Computed values

Compound & Symmetry & Case & Method & Result \\
\hline
2H-AlN & - & tantalum replacing aluminum, charge 0, spin 1, about C3v symmetry, nucleus: Al with 4 N at 1.86 to 1.90 Å, 3.19 Å from the atom with the most spin, mean of 6 alike & PBEsol on HSE06 geometries & e²qQ/h of ²⁷Al -1.96 MHz; atomic spin population (Voronoi partitioning) 0.018 electrons \\
theta-Al2O3 & C2/m & Hf on Al's site next to Si on Al's site, charge -1, spin 1/2, on the Al site with 4 O at a mean 1.77 Å and the Al site with 6 O at a mean 1.93 Å, about Cs symmetry, nucleus: Al with 4 O at 1.76 to 1.81 Å, 2.98 Å from the atom with the most spin, mean of 2 alike & HSE & e²qQ/h of ²⁷Al -5.55 MHz; asymmetry parameter η 0.71; atomic spin population (Voronoi partitioning) 0.162 electrons; spin-up minus spin-down s occupation in the atom's PAW sphere 0.007 electrons; N$_{p}$↑ − N$_{p}$↓ in the atom's PAW sphere 0.021 electrons; N$_{d}$↑ − N$_{d}$↓ in the atom's PAW sphere 0.016 electrons \\